the Bethe-Salpeter equation (on r2SCAN's bands) predicts that MgH2 (space group Pbcn) has an Eb^BSE (lowest singlet exciton) of 0.460 eV and an offset above S1 of the lowest singlet exciton that is not optically dark of 0.000 meV.

r2SCAN gives Cu₂Sc₃Y (space group P4/mmm, No. 123) a magnetization M of 0.09 Bohr magnetons per atom.

r2SCAN predicts that RhLiF₄ (space group P2/c, No. 13) has a volume of 10.9 Å3/atom.

HSE06 gives Mg₃Ca₃Te₂O₁₂ (space group R3, No. 146) a calculated smallest valence-to-conduction band separation at the same k-point of 5.00 eV and a calculated Eg (with SOC) of 4.78 eV.

r2SCAN gives rhombohedral AlLaO₃ (space group R3̄c, No. 167) a lattice thermal conductivity anisotropy ratio κ_max/κ_min at 600 K (BTE, r2SCAN) of 1.18, a minimum principal component of κph(600 K) from the BTE at the r²SCAN level of 5.17 W/mK, a mean relative phonon linewidth at 600 K (BTE, r2SCAN) of 4.6 %, a lattice thermal conductivity along the most conductive direction at 600 K (BTE, r2SCAN) of 6.11 W/mK, a mean free path above which phonons carry half of the heat at 600 K (Boltzmann transport, r²SCAN) of 1.7 nm and an isotope-pure κph at T = 600 K, averaged over directions (BTE, r2SCAN) of 5.49 W/mK.

r2SCAN+rVV10 gives Hg₂RbPBr₂ (space group P4̄m2, No. 115) a formation energy of -0.77 eV/atom.

r2SCAN predicts that ZnBeSe₄C₄N₄ (space group I4̄, No. 82) has a mass per unit volume of 2.88 g/cc, an energy relative to competing phases of 264 meV per atom and a cohesive energy of 4.67 eV/atom.

r2SCAN, of the electrons alone, at long wavelengths predicts that NaKB₂O₄ (space group R3̄, No. 148) has a refr. index of 1.530 and a n_max − n_min of 0.101.

HSE06 gives LiZn2InS4 (space group I-42m) a calculated smallest valence-to-conduction band separation at the same k-point of 3.22 eV, a mass per unit volume of 3.73 g/cc and an energy relative to competing phases of 8 meV per atom.

r2SCAN predicts that NiHf₂Si (space group Amm2, No. 38) has a formation energy of -0.70 eV/atom.

r2SCAN predicts that GaMgGe (space group P6̄2m, No. 189) has a calculated bandgap of 0.00 eV.

r2SCAN+rVV10, from the optical spectrum predicts that Sn₆NiLu₂ (space group Cmmm, No. 65) has a ħω_p (Drude) of 4.80 eV.